Compound; System; Functional; Remark; (+2/+1) charge transition level above the VBM of In0.5Al0.5As [eV]; Distance below the In0.5Al0.5As CBM of the Fermi level at which charge states +2 and +1 have equal formation energy [eV]; (+1/0) charge transition level above the VBM of In0.5Ga0.5As [eV]; Distance below the In0.5Ga0.5As CBM of the Fermi level at which charge states +1 and 0 have equal formation energy [eV]; (+1/0) charge transition level above the VBM of In0.5Al0.5As [eV]; Distance below the In0.5Al0.5As CBM of the Fermi level at which charge states +1 and 0 have equal formation energy [eV]
an As vacancy near the interface of pseudomorphic In0.5Al0.5As on In0.5Ga0.5As(001); 3.7 Å into the In0.5Ga0.5As from interface 1, at a site bonded to 2 Ga + 2 In; HSE06; "one site in one model; one charge is only metastable; this method missed its lab check"; -0.36; 1.69; 0.78; -0.27; 1; 0.33